DFT results

Formula & Symmetry & System & Functional & Remark & Result \\
\hline
tetragonal Al$_2$MoO$_6$ & P4$_2$/mnm & interstitial molybdenum & r²SCAN with HSE06 band edges & - & N$_{unpaired}$ (q = +6) 0.00; N$_{unpaired}$ (q = +5) 1 \\
monoclinic BaZn$_2$(PO$_4$)$_2$ & P2$_1$/c & barium vacancy & r²SCAN with HSE06 band edges & further charges may be stable & N$_{unpaired}$ (q = -1) 1; N$_{unpaired}$ (q = -2) 0.00 \\